{"formula": "Mn adatom on a free-standing GaS monolayer containing a single top-layer S vacancy", "case": "binding site reached from above, in-plane periodic sheet, 63 atoms per cell excluding the adatom", "xc": "HSE06+rVV10 on r2SCAN+rVV10 geometries", "highest filled level relative to the vacuum (on the atom's side) [eV]": -5.63, "lowest empty level relative to the vacuum (on the atom's side) [eV]": -3.66}
{"formula": "one Ir atom on free-standing pristine monolayer 1H-WSe2, at 6% biaxial tension", "case": "where it lands, in a periodic sheet of 81 atoms", "xc": "r2SCAN+rVV10", "highest filled level relative to the vacuum (on the atom's side) [eV]": -5.27, "lowest empty level relative to the vacuum (on the atom's side) [eV]": -4.84}
{"formula": "Sb single atom on defective free-standing 1H-MoSe2 monolayer with a four-atom vacancy (1 Mo + 3 neighbouring Se) cut from the upper side", "case": "binding site reached from above, in-plane periodic sheet, 77 atoms per cell excluding the adatom", "xc": "HSE06+rVV10 on r2SCAN+rVV10 geometries", "highest filled level relative to the vacuum (on the atom's side) [eV]": -5.52, "lowest empty level relative to the vacuum (on the atom's side) [eV]": -4.59}
{"formula": "free-standing monolayer InSe with one Se vacancy in the upper face", "case": "in a periodic sheet of 63 atoms", "xc": "r2SCAN+rVV10", "highest filled level relative to the vacuum (upper face) [eV]": -5.92, "lowest empty level relative to the vacuum (upper face) [eV]": -4.20}
{"formula": "one Sn atom on suspended single-layer 1T-PtSe2 with a closest-spaced pair of V_Se, one per face", "case": "as-landed position, N_sheet = 46 with PBC", "xc": "HSE06+rVV10 on r2SCAN+rVV10 geometries", "highest filled level relative to the vacuum (on the atom's side) [eV]": -5.69, "lowest empty level relative to the vacuum (on the atom's side) [eV]": -4.90}
{"formula": "single Sb atom on unsupported 1H-phase MoS2 monolayer with one Mo atom removed", "case": "as-landed position, N_sheet = 80 with PBC", "xc": "HSE06+rVV10 on r2SCAN+rVV10 geometries", "highest filled level relative to the vacuum (on the atom's side) [eV]": -5.73, "lowest empty level relative to the vacuum (on the atom's side) [eV]": -4.70}
{"formula": "single Ru atom on a pristine 2D InSe sheet, one monolayer thick and freestanding", "case": "as-landed position, N_sheet = 64 with PBC", "xc": "r2SCAN+rVV10", "remark": "the spin state depends on the k-mesh", "highest filled level relative to the vacuum (on the atom's side) [eV]": -4.22, "lowest empty level relative to the vacuum (on the atom's side) [eV]": -4.06}
{"formula": "single Hf atom on unsupported 1H-phase MoS2 monolayer with one Mo atom removed", "case": "as-landed position, N_sheet = 80 with PBC", "xc": "HSE06+rVV10 on r2SCAN+rVV10 geometries", "highest filled level relative to the vacuum (on the atom's side) [eV]": -6.31, "lowest empty level relative to the vacuum (on the atom's side) [eV]": -5.65}
{"formula": "single Ag atom on suspended monolayer h-BN with a six-atom nanopore (one ring missing), 6 rim atoms each saturated by one H", "case": "as-landed position, N_sheet = 72 with PBC", "xc": "r2SCAN+rVV10", "highest filled level relative to the vacuum (on the atom's side) [eV]": -4.52, "lowest empty level relative to the vacuum (on the atom's side) [eV]": -3.38}
{"formula": "single Cd atom on suspended monolayer h-BN with a six-atom nanopore (one ring missing), 6 rim atoms each saturated by one H", "case": "as-landed position, N_sheet = 72 with PBC", "xc": "r2SCAN+rVV10", "highest filled level relative to the vacuum (on the atom's side) [eV]": -5.74, "lowest empty level relative to the vacuum (on the atom's side) [eV]": -1.41}
{"formula": "one K atom on suspended single-layer 1H-MoSe2 with one O substituting for Se on the upper side", "case": "binding site reached from above, in-plane periodic sheet, 81 atoms per cell excluding the adatom", "xc": "HSE06+rVV10 on r2SCAN+rVV10 geometries", "remark": "the spin state depends on the k-mesh", "highest filled level relative to the vacuum (on the atom's side) [eV]": -3.64, "lowest empty level relative to the vacuum (on the atom's side) [eV]": -3.32}
{"formula": "one Mo atom on free-standing pristine monolayer 1H-MoS2, at 4% biaxial tension", "case": "where it lands, in a periodic sheet of 81 atoms", "xc": "HSE06+rVV10 on r2SCAN+rVV10 geometries", "remark": "the spin state depends on the k-mesh", "highest filled level relative to the vacuum (on the atom's side) [eV]": -4.93, "lowest empty level relative to the vacuum (on the atom's side) [eV]": -4.54}